Experimentally, unstrained BeS (F-43m) has a band gap of 5.5 eV. Calculations on zincblende beryllium sulphide (F$\bar{4}$3m) (-1.5% (001) biaxial strain) with MS-PBEl yield a computed band gap of 3.51 eV.